Computed values

reaction GaH₂Br(g) → GaH₂(g) + Br(g) by PBE0-D3(BJ)//ωB97X-D3(BJ) (remark: not checked against measurements) => bond strength (BDE, 0 K) 3.95 eV
gas-phase dissociation 1-C4F8 → CF2CFCF2 + CF3, parent molecule: octafluoro-1-butene by r2SCAN-D4//ωB97X-D3(BJ) (remark: not checked against measurements) => bond strength (BDE, 0 K) 3.27 eV
the gas-phase dissociation AsI → As + I by CCSD(T)//ωB97X-D3(BJ) (remark: not checked against measurements) => bond strength (BDE, 0 K) 1.91 eV
gas-phase dissociation AlCl(NHMe) → Al(NHMe) + Cl by ωB97M-V//ωB97X-D3(BJ) (remark: not checked against measurements) => bond strength (BDE, 0 K) 3.21 eV
the gas-phase dissociation Mo(NtBu)2(OH) → Mo(NtBu)(OH) + NtBu by B2GP-PLYP-D3(BJ)//ωB97X-D3(BJ) (remark: not checked against measurements) => bond strength (BDE, 0 K) 4.87 eV
gas-phase dissociation InCl3(NCMe) → InCl3 + MeCN, NCMe: acetonitrile by PBE0-D3(BJ)//ωB97X-D3(BJ) (remark: not checked against measurements) => bond strength (BDE, 0 K) 0.92 eV
gas-phase dissociation RhCp2 → RhCp + Cp by B2GP-PLYP-D3(BJ)//ωB97X-D3(BJ) (remark: not checked against measurements) => bond strength (BDE, 0 K) 4.13 eV
gas-phase dissociation Mo(CO)(CNMe) → Mo(CNMe) + CO, CNMe: methyl isocyanide by PBE0-D3(BJ)//ωB97X-D3(BJ) (remark: not checked against measurements; a ground state's spin is unsure) => bond strength (BDE, 0 K) 1.63 eV
gas-phase dissociation InMe2(NCO) → InMe2 + NCO by CCSD(T)//ωB97X-D3(BJ) (remark: not checked against measurements) => bond strength (BDE, 0 K) 4.25 eV
the gas-phase dissociation GeCl → Ge + Cl by B2GP-PLYP-D3(BJ)//ωB97X-D3(BJ) (remark: not checked against measurements; an atom's spin-orbit lowering may be too small) => bond strength (BDE, 0 K) 4.03 eV
the gas-phase dissociation SiOI2 → SiI2 + O by ωB97M-V//ωB97X-D3(BJ) (remark: not checked against measurements) => bond strength (BDE, 0 K) 5.41 eV
gas-phase dissociation BH2Ph → BHPh + H by ωB97M-V//ωB97X-D3(BJ) (remark: not checked against measurements) => bond strength (BDE, 0 K) 4.56 eV
gas-phase dissociation Mo(MeCp)(NO) → Mo(MeCp) + NO by ωB97M-V//ωB97X-D3(BJ) (remark: not checked against measurements; a ground state's spin is unsure) => bond strength (BDE, 0 K) 3.22 eV
gas-phase dissociation SnMe2Cl2 → SnMeCl2 + CH3 by CCSD(T)//ωB97X-D3(BJ) (remark: not checked against measurements) => bond strength (BDE, 0 K) 2.95 eV
the gas-phase dissociation ZnEt(OSiH3) → Zn(OSiH3) + C2H5 by PBE0-D3(BJ)//ωB97X-D3(BJ) (remark: not checked against measurements) => bond strength (BDE, 0 K) 2.89 eV
gas-phase dissociation MeNHNH2 → CH3NHNH + H, parent molecule: methylhydrazine by CCSD(T)//ωB97X-D3(BJ) (remark: not checked against measurements) => bond strength (BDE, 0 K) 3.43 eV